First-principles data

formula; case; functional; remark; result
initial complex formed between W(NH2)3Br2 and NH3 in the gas phase before protolytic cleavage to W(NH2)4Br and HBr; S = 1/2; ωB97M-V//ωB97X-D3(BJ); "not checked against measurements; strong spin-orbit coupling is left out"; relative enthalpy at 298 K (vs. separated reactants) -61.2 kJ/mol
OH/H-terminated GaAs(110) (OH on every top Ga, H on every top As); etch step *Ga + *AsH + HF(g) + NH3(g) → *Ga-F + *AsH-H + NH3(g) (HF splitting its H-F bond over Ga and AsH, with NH3 as the proton's relay), 1.35 nm² slab cell; HSE06-D3(BJ)//r²SCAN+rVV10; "not checked against measurements; a better way to the gas may need less; other bonds change too; the surface is metastable, as it has a lower form"; overall barrier including desorption (largest rise from any state to a later one) 2.61 eV